## WP(11-20) surface (P-6m2, #187), 8.0 Å thick film
DFT-LDA results
remark: doubtful: it includes the strain energy of another functional's geometry
specific surface energy: 2.85 J/m²

## Mg2ZnPd(110) surface (Fm-3m, #225), 6.9 Å thick film
MACE-MPA-0 (machine-learned potential) results
specific surface energy: 0.86 J/m²

## PdPtSn8(100) surface (C222, #21), 6.4 Å thick film
r2SCAN meta-GGA results
remark: doubtful: it includes the strain energy of another functional's geometry
specific surface energy: 0.50 J/m²

## PtNiGe(100) surface (Pmmn, #59), 5.6 Å thick film
DFT (PBE) results
remark: doubtful: it includes the strain energy of another functional's geometry
specific surface energy: 1.17 J/m²

## MgAgAs-type TiPtGe(110) surface, 8.4 Å thick film
DFT-LDA results
remark: doubtful: it includes the strain energy of another functional's geometry
specific surface energy: 2.26 J/m²

## Pb4SnTe5 (R-3m), (11-20) surface, 4.5 Å film
r2SCAN meta-GGA results
specific surface energy: 0.21 J/m²

## ordered Hf0.5Zr0.5O2(100) surface (P2_1, #4), 15.1 Å thick film
DFT (PBEsol) results
specific surface energy: 1.90 J/m²

## ordered InAs0.5P0.5(11-20) surface (P3m1, #156), 6.3 Å thick film
DFT (PBEsol) results
specific surface energy: 0.59 J/m²

## Ta2V (Fmmm), (001) surface, 6.6 Å film
DFT (PBEsol) results
specific surface energy: 2.56 J/m²

## TiSiO4 (Cmmm), (100) surface, 15.6 Å film
DFT (PBE) results
remark: doubtful: it includes the strain energy of another functional's geometry
specific surface energy: 0.63 J/m²

## ordered Ga0.8Al0.2As(11-20) surface (Cm, #8), 8.1 Å thick film
DFT-LDA results
remark: doubtful: it includes the strain energy of another functional's geometry
specific surface energy: 0.81 J/m²

## TiNbSi4 (F222), (110) surface, 8.4 Å film
PET-MAD-S 1.6 (machine-learned potential) results
specific surface energy: 2.59 J/m²

## L10 FeNi (P4/mmm), (110) surface, 5.2 Å film
DFT (PBEsol) results
specific surface energy: 2.77 J/m²

## ordered Ta0.25Nb0.75Ru(010) surface (Cmmm, #65), 6.0 Å thick film
DFT (PBE) results
specific surface energy: 2.92 J/m²

## MgSiN2(10-10) surface (R-3m, #166), 4.1 Å thick film
PET-OMat-S (machine-learned potential) results
specific surface energy: 2.28 J/m²

## hexagonal CdTe(10-10) surface, 4.0 Å thick film
revPBE results
remark: doubtful: it includes the strain energy of another functional's geometry
specific surface energy: 0.10 J/m²